Q: What does PBE0-D3(BJ) give for the gas-phase reaction SiCl3N(C(CH3)(NCH3))(CH3) → CH3NC(CH3)NCH2 + SiHCl3 (remark: the same calculation in ωB97M-V missed its lab check on main-group barriers)?
A: The activation enthalpy at 298 K (one step) is 246.4 kJ/mol and the activation entropy at 298 K and 1 bar (one step) is -17 J/(mol K).

Task: estimate the ωB97M(2)//PBE0-D3(BJ) result for the gas-phase reaction Al(CH2CHCH2)I2 → AlI + CH2CHCH2I (remark: the same calculation in ωB97M-V missed its lab check on main-group barriers; the saddle lies below the separated products; a bond opens before this saddle, over an unknown barrier).
Answer: activation enthalpy at 298 K (one step) 244.1 kJ/mol

Q: What does CCSD(T)//ωB97X-D3(BJ) give for the gas-phase ligand exchange CuCl + SiH(CH3)3 → CuH + SiCl(CH3)3 (remark: not checked against measurements; the saddle lies below the separated products; its basis overbinds saddles with such heavy atoms, so the barrier is probably too low)?
A: The enthalpic barrier at 298 K from infinitely separated reactants along the singlet reaction path is -20.6 kJ/mol.

Task: estimate the PBE0-D3(BJ) result for the gas-phase reaction GaH2(iBu) → GaH + isobutane (remark: not checked against measurements).
Answer: enthalpy of activation at 298 K (one step) 253.0 kJ/mol and entropy of activation at 298 K and 1 bar (one step) 5 J/(mol K)

Q: What does r2SCAN-D4//ωB97X-D3(BJ) give for the gas-phase silylation WO2Cl2 + SiH4 → WO2(SiH3)Cl + HCl (remark: not checked against measurements)?
A: The enthalpic barrier at 298 K from infinitely separated reactants along the singlet reaction path is 155.8 kJ/mol.

Task: estimate the r2SCAN-D4//PBE0-D3(BJ) result for the gas-phase reaction BH2Br → BH + HBr (remark: not checked against measurements; the saddle lies below the separated products; the program warned about an electronic state).
Answer: enthalpy of activation at 298 K (one step) 431.1 kJ/mol

Task: estimate the PBE0-D3(BJ) result for the gas-phase reaction B(NEtMe)3 + H2S → B(NEtMe)2(SH) + HNEtMe (remark: not checked against measurements; the barrier from the reactants' complex may be much higher).
Answer: single-step enthalpy barrier at 298 K from separated reactants 66.8 kJ/mol and ΔS^‡ of the elementary step at 298 K and 1 bar, vs. separated reactants -161 J/(mol K)

Q: What does r2SCAN-D4//ωB97X-D3(BJ) give for the gas-phase ligand-exchange reaction SiF4 + AlCl3 → SiClF3 + AlCl2F (remark: not checked against measurements; the saddle lies below the separated products)?
A: The enthalpic barrier at 298 K from infinitely separated reactants along the singlet reaction path is 16.1 kJ/mol.

Task: estimate the PBE0-D3(BJ)//ωB97X-D3(BJ) result for the gas-phase ligand-exchange reaction Zn(C2H5)2 + Si2H6 → ZnH(C2H5) + CH3CH2SiH2SiH3 (remark: not checked against measurements).
Answer: enthalpic barrier at 298 K from infinitely separated reactants along the singlet reaction path 110.0 kJ/mol

Task: estimate the r2SCAN-D4//PBE0-D3(BJ) result for the gas-phase reaction Ga(NEtMe)3 → Ga(NHMe)(NEtMe)2 + C2H4 (remark: not checked against measurements).
Answer: enthalpy of activation at 298 K (one step) 254.0 kJ/mol

Q: What does r2SCAN-D4//PBE0-D3(BJ) give for the gas-phase reaction GaH3 + HF → GaH2F + H2 (remark: not checked against measurements; the barrier from the reactants' complex may be much higher)?
A: The single-step enthalpy barrier at 298 K from separated reactants is -5.5 kJ/mol.

Q: What does PW6B95-D3(BJ)//ωB97X-D3(BJ) give for the bimolecular gas-phase abstraction step H + NbF5 → NbF4 + HF (remark: the same calculation in ωB97M-V missed its lab check on activation energies)?
A: The ΔH‡(298 K) relative to separated reactants on the doublet surface is 51.8 kJ/mol.

Task: estimate the PBE0-D3(BJ) result for the gas-phase reaction IrF5 + H2 → IrHF4 + HF (remark: not checked against measurements; oxidative addition wasn't searched).
Answer: single-step enthalpy barrier at 298 K from separated reactants -8.7 kJ/mol and ΔS^‡ of the elementary step at 298 K and 1 bar, vs. separated reactants -132 J/(mol K)

Task: estimate the CCSD(T)//ωB97X-D3(BJ) result for the gas-phase ligand exchange MoOCl3 + Si2H6 → MoH(O)Cl2 + SiH3SiH2Cl (remark: not checked against measurements; its basis overbinds saddles with such heavy atoms, so the barrier is probably too low).
Answer: ΔH‡(298 K) relative to separated reactants on the doublet surface 52.8 kJ/mol

Q: What does PBE0-D3(BJ)//ωB97X-D3(BJ) give for IrH(CO)3 + H2 → IrH3(CO)3 (gas phase, oxidative addition) (remark: the same calculation in ωB97M-V missed its lab check on activation energies)?
A: The enthalpic barrier at 298 K from infinitely separated reactants along the singlet reaction path is -2.1 kJ/mol.

Q: What does CCSD(T)//ωB97X-D3(BJ) give for the gas-phase oxidative addition RhCl(CO)2 + NH3 → RhH(NH2)Cl(CO)2 (remark: the same calculation in ωB97M-V missed its lab check on activation energies; its basis overbinds saddles with such heavy atoms, so the barrier is probably too low)?
A: The enthalpic barrier at 298 K from infinitely separated reactants along the singlet reaction path is 46.4 kJ/mol.

Q: What does ωB97M-V//PBE0-D3(BJ) give for the gas-phase reaction Ta(NEtMe)5 + H2O → Ta(NEtMe)4(OH) + HNEtMe (remark: not checked against measurements; the reactants first form a complex; the barrier from the reactants' complex may be much higher)?
A: The single-step enthalpy barrier at 298 K from separated reactants is -8.0 kJ/mol, the ΔG‡ (298 K, 1 bar), one step, relative to separated reactants is 42 kJ/mol, the ΔG‡ (500 K, 1 bar), one step, relative to separated reactants is 75 kJ/mol and the ΔG‡ (700 K, 1 bar), one step, relative to separated reactants is 108 kJ/mol.

Q: What does ωB97M(2)//PBE0-D3(BJ) give for the gas-phase reaction Al(N(CH3)2)2(MeCp) → AlH(N(CH3)2)2 + cyclo[C(CH2)CHCHCHCH] (remark: the same calculation in ωB97M-V missed its lab check on main-group barriers; a bond opens before this saddle, over an unknown barrier)?
A: The activation enthalpy at 298 K (one step) is 211.9 kJ/mol.

Q: What does ωB97M-V//ωB97X-D3(BJ) give for the gas-phase reaction RuCl4 + CH3OH → Ru(CH3O)Cl3 + HCl (remark: this method missed its lab check on activation energies; the saddle lies below the separated products; a ground state's spin is unsure)?
A: The enthalpic barrier at 298 K from infinitely separated reactants along the singlet reaction path is 13.2 kJ/mol.

Task: estimate the r2SCAN-D4//PBE0-D3(BJ) result for the gas-phase reaction SiH3OCH(CH2N(CH3)2)(CH3) → Hdmap + SiH2 (Hdmap: 1-dimethylamino-2-propanol) (remark: the same calculation in ωB97M-V missed its lab check on main-group barriers; the saddle lies below the separated products).
Answer: activation enthalpy at 298 K (one step) 246.8 kJ/mol

Task: estimate the ωB97M(2)//PBE0-D3(BJ) result for the gas-phase reaction CrO2Cl2 + NH3 → CrO2Cl(NH2) + HCl (remark: not checked against measurements; the barrier from the reactants' complex may be much higher).
Answer: single-step enthalpy barrier at 298 K from separated reactants 78.1 kJ/mol

Task: estimate the PBE0-D3(BJ)//ωB97X-D3(BJ) result for the gas-phase silylation reaction RhCl(CO)2 + Si2H6 → Rh(SiH3)(CO)2 + SiH3Cl (remark: not checked against measurements; the saddle lies below the separated products).
Answer: enthalpic barrier at 298 K from infinitely separated reactants along the singlet reaction path -92.3 kJ/mol

Q: What does PBE0-D3(BJ) give for the gas-phase reaction SnH3Cl → SnH2 + HCl (remark: not checked against measurements)?
A: The enthalpy of activation at 298 K (one step) is 187.7 kJ/mol and the entropy of activation at 298 K and 1 bar (one step) is 14 J/(mol K).

Q: What does CCSD(T)//PBE0-D3(BJ) give for the gas-phase reaction VO(OiPr)3 → V(O)H(OiPr)2 + Me2CO (remark: not checked against measurements)?
A: The enthalpy of activation at 298 K (one step) is 202.0 kJ/mol.

Task: estimate the ωB97M-V//PBE0-D3(BJ) result for the gas-phase reaction Y(MeCp)3 + H2O → Y(MeCp)2(OH) + MeCpH (remark: not checked against measurements; the saddle lies below the separated products; the barrier from the reactants' complex may be much higher).
Answer: single-step enthalpy barrier at 298 K from separated reactants 10.3 kJ/mol, ΔG‡ (298 K, 1 bar), one step, relative to separated reactants 51 kJ/mol, ΔG‡ (500 K, 1 bar), one step, relative to separated reactants 80 kJ/mol and ΔG‡ (700 K, 1 bar), one step, relative to separated reactants 109 kJ/mol

Task: estimate the PBE0-D3(BJ)//ωB97X-D3(BJ) result for the gas-phase reaction Mo(MeCp)(CO)2(NO) + SiH(NH2)3 → MoH(CO)2(NO) + Si(NH2)3(cyclo[C(CH3)CHCHCHCH]) (second reactant: a molecular model of a hydride on nitride; surface modeled: silicon nitride) (remark: not checked against measurements; the saddle lies below the separated products; another of the model's groups binds in the highest saddle, which may lie too low).
Answer: enthalpic barrier at 298 K from infinitely separated reactants along the singlet reaction path 136.7 kJ/mol

Task: estimate the ωB97M-V//PBE0-D3(BJ) result for the gas-phase reaction Nb(OMe)5 → NbH(OMe)4 + HCHO (remark: not checked against measurements; the saddle lies below the separated products).
Answer: enthalpy of activation at 298 K (one step) 192.0 kJ/mol, G_TS − G_reactants at 298 K and 1 bar, single step 190 kJ/mol, G_TS − G_reactants at 500 K and 1 bar, single step 190 kJ/mol and G_TS − G_reactants at 700 K and 1 bar, single step 190 kJ/mol

Q: What does r2SCAN-D4//PBE0-D3(BJ) give for the gas-phase reaction Al(NEt2)3 → AlH(NEt2)2 + EtN=CHMe (remark: not checked against measurements; the saddle lies below the separated products)?
A: The enthalpy of activation at 298 K (one step) is 137.9 kJ/mol.

Task: estimate the PBE0-D3(BJ)//ωB97X-D3(BJ) result for the gas-phase reaction HfCpCl3 + Si(CH3)(OSiH3)3 → Hf(CH3)CpCl2 + SiCl(OSiH3)3 (second reactant: a molecular model of a methyl; surface modeled: a low-k organosilicate) (remark: not checked against measurements; another of the model's groups binds in the highest saddle, which may lie too low).
Answer: enthalpic barrier at 298 K from infinitely separated reactants along the singlet reaction path 153.8 kJ/mol

Task: estimate the PBE0-D3(BJ) result for the gas-phase reaction PH2Et → PH3 + C2H4 (remark: not checked against measurements).
Answer: enthalpy of activation at 298 K (one step) 284.3 kJ/mol and entropy of activation at 298 K and 1 bar (one step) 4 J/(mol K)

Q: What does PW6B95-D3(BJ)//ωB97X-D3(BJ) give for the gas-phase ligand-exchange reaction HfCl4 + SiH2I2 → HfCl3I + SiH2ClI (remark: not checked against measurements)?
A: The enthalpic barrier at 298 K from infinitely separated reactants along the singlet reaction path is 69.3 kJ/mol.

Task: estimate the ωB97M-V//ωB97X-D3(BJ) result for the gas-phase silylation reaction SnCl4 + Si2H6 → Sn(SiH3)Cl3 + SiH3Cl (remark: not checked against measurements).
Answer: enthalpic barrier at 298 K from infinitely separated reactants along the singlet reaction path 167.2 kJ/mol